* TiBr$_{3}$/TiN(100) with mixed N/Ti termination: detailed balance with unit sticking on r2SCAN+rVV10//rev-vdW-DF2 (remark: the same calculation in rev-vdW-DF2 missed its lab check on binding energies) desorption rate constant at 200 °C, log10(k/s⁻¹) -20.0, desorption rate constant at 300 °C, log10(k/s⁻¹) -13.5, desorption rate constant at 400 °C, log10(k/s⁻¹) -8.9